Computed values

Within r2SCAN meta-GGA, ordered Ba₀.₂₅Sr₀.₇₅O in Pm3̄m, no. 221 (+2% equibiaxial strain in (001), other strain components zero) (remark: without LO-TO splitting) is found to have an ω_max(Γ) of 303 1/cm.
Co₂NiGa in F4̄3m, no. 216 was studied in HSEsol, where its lowest Γ-point phonon frequency excluding acoustic modes (imaginary reported as negative) equals 131.9 1/cm.